Cr4N [Cmmm] was studied in r²SCAN, where its softest optical mode frequency at q = 0 (negative if unstable) equals -87.64 cm-1.

Within vdW-DF3-opt2, PbSe₂ [I4/mcm, tetragonal] (biaxial ε∥ = +1.5%, (001) plane) is found to have a softest optical mode frequency at q = 0 (negative if unstable) of -32.90 cm-1.

Within GGA-PBEsol, Fe₂Ni₂Al [R-3m, rhombohedral] is found to have a softest optical mode frequency at q = 0 (negative if unstable) of 171.9 cm-1.

Within GGA-PBEsol, Ca2MgN2 [C2/m] is found to have a softest optical mode frequency at q = 0 (negative if unstable) of 147.5 cm-1.